{"compound": "Hf5ZnSn3", "space_group": "P63/mcm", "method": "r²SCAN", "plasma frequency [eV]": 2.86, "rms Fermi velocity [×10⁵ m/s]": 3.25, "resistivity times mean free path [×10⁻¹⁶ Ω m²]": 21.0, "lowest plasma frequency [eV]": 2.06, "highest plasma frequency [eV]": 4.00, "resistivity times mean free path along best axis [×10⁻¹⁶ Ω m²]": 11.4}
{"compound": "CsRbVS3", "space_group": "C2/m", "method": "r2SCAN+rVV10", "hole mass (along b) [m_e]": 1.7, "hole mass (along c) [m_e]": 37}
{"compound": "Bi2FeTiO6", "space_group": "C2/c", "method": "HSE06", "calculated band gap [eV]": 2.0}
{"compound": "C10H20Cl2CuN4O10", "space_group": "P-1", "method": "r2SCAN+rVV10", "elastic constant (C45) [GPa]": -1.6, "elastic constant (C46) [GPa]": 0.5, "elastic constant (C56) [GPa]": -1.4}
{"compound": "NbVMo14", "space_group": "Cmmm", "method": "r²SCAN", "unscreened plasma energy of free electrons [eV]": 7.69, "least unscreened plasma energy over polarisations [eV]": 7.46, "lowest plasmon [eV]": 11.17, "plasmonic quality −ε1/ε2 at 633 nm": 0.04, "sunlight absorbed by an opaque piece [%]": 34, "daylight through a 10 nm film [%]": 14}
{"compound": "Ca2CrN3", "space_group": "P-1", "method": "r²SCAN", "bulk modulus [GPa]": 110}
{"compound": "La4Ir2I3", "space_group": "P-3m1", "method": "r2SCAN+rVV10", "calculated band gap with spin-orbit coupling [eV]": 0.00}
{"compound": "Y2InTe4", "space_group": "Fd-3m", "method": "r2SCAN+rVV10", "unscreened plasma energy of free electrons [eV]": 2.36, "lowest plasmon [eV]": 0.72, "width of clear window above plasmon [eV]": 0.13, "sunlight absorbed by an opaque piece [%]": 72, "daylight through a 10 nm film [%]": 54, "mean interband ε2 from 800 to 2500 nm": 2.5}